DFT results

When the phosphorus-fluorine pair (P(Si)–F(O)) in quartz (silica) (P3₂21) (charge -1, spin 1/2, about C1 symmetry, nucleus: O with 1 Si at 1.60 Å and 1 P at 1.74 Å, 1.74 Å from the atom with the most spin) is calculated with HSE06 (remark: this charge is never the stable one), the ¹⁷O principal hyperfine coupling constant (smallest in magnitude) is -115 MHz, the intermediate-magnitude principal value of the ¹⁷O hyperfine tensor is -117 MHz, the ¹⁷O HFC principal value Aii (greatest in magnitude) is -171 MHz and the core-polarisation term of the isotropic ¹⁷O HFCC is 12.9 MHz.